{"compound": "Y4Sb3", "space_group": "I-43d", "method": "r2SCAN+rVV10", "Y magnetic moment [μ_B]": 0.30, "Sb magnetic moment [μ_B]": -0.03}
{"compound": "HfFeCo2", "space_group": "R-3m", "method": "r2SCAN", "Co magnetic moment [μ_B]": 1.51}
{"compound": "EuYb2SbI3", "space_group": "P4/mmm", "method": "r2SCAN+rVV10", "Eu magnetic moment [μ_B]": 6.88, "Sb magnetic moment [μ_B]": -0.03}
{"compound": "Yb3Ir4Ge13", "space_group": "Pm-3n", "method": "r2SCAN", "Yb magnetic moment [μ_B]": 0.13}
{"compound": "MnW3(PO4)6", "space_group": "R3", "method": "r2SCAN+U", "Mn magnetic moment [μ_B]": 4.20}
{"compound": "YMnGa2", "space_group": "Cmcm", "method": "r2SCAN", "Y magnetic moment [μ_B]": -0.12, "Mn magnetic moment [μ_B]": 3.72, "Ga magnetic moment [μ_B]": -0.06}
{"compound": "BaMnRhO6", "space_group": "P312", "method": "r2SCAN", "Mn magnetic moment [μ_B]": 2.33, "Rh magnetic moment [μ_B]": -1.10, "O magnetic moment [μ_B]": -0.19}
{"compound": "C14H14Cl2CuN2O2", "space_group": "P-1", "method": "r2SCAN+rVV10", "N magnetic moment [μ_B]": 0.05, "Cu magnetic moment [μ_B]": 0.62, "Cl magnetic moment [μ_B]": 0.09}